Calculated properties

At the SevenNet-l3i5+D3(BJ) (machine-learned potential) level, a neutral vacant lead site in Pb$_2$HfTiO$_6$ (Amm2) (30-atom supercell, elemental reference states) shows a formation enthalpy of 4.1 eV.